Calculated properties

HSE06 ΔSCF on r2SCAN+rVV10 geometries run on hydroxylated anatase TiO2 (001) facet with 4.7 singly coordinated OH groups per nm², surface Ti atom (bonded to 5 O, and to N of the adsorbate; 1.6 Å below the adsorbate-free surface's top heavy atom) beside intact adsorbed BuNH2, 0.78 nm⁻² coverage (remark: the real surface's full reconstruction is left out; at best metastable, as a reacted form is lower; less sure for a transition metal in a compound) finished: titanium 2p3/2 core-electron binding energy shift (ΔCEBE) from the same level in the substrate = -0.22 eV